Computed values

compound, symmetry, method, result
AgCoCl3, C2/c, r²SCAN+U+rVV10, electron mass in a direction 16° away from the perpendicular to the b–c plane 3.8 mₑ; electron effective mass along a direction 16° from [001] 18 mₑ; effective mass of electrons along the crystallographic b axis 38 mₑ
Cs2Hg3S4, Ibam, r²SCAN+rVV10, c-axis electron effective mass 0.28 mₑ; electron effective mass m_e* along the a direction 0.32 mₑ; effective mass of electrons along the crystallographic b axis 0.41 mₑ
Rb3CeY2O6, C2/m, r²SCAN+U, conduction-band effective mass at 9° from [101] 0.63 mₑ; effective mass of electrons along the crystallographic b axis 0.64 mₑ; conduction-band effective mass at 2° from [10−1] 0.67 mₑ
K2Np(BO3)2, R-3m, r²SCAN, in-plane electron effective mass m*_ab 12 mₑ